* o-hafnium dioxide (Pca2₁), zirconium–lanthanum defect pair (Zr_Hf–La_Hf), charge 0, spin 1/2, about C1 symmetry, nucleus: Hf with 7 O at 2.01 to 2.32 Å, 2.09 Å from the atom with the most spin: HSE06 (remark: a lower, rearranged state exists; the electron may be partly the host's own; the isotropic part lacks core polarization) Hf-177 isotropic HFCC -24.4 MHz, ¹⁷⁷Hf anisotropic hyperfine parameter b (A∥ = a + 2b) -1.04 MHz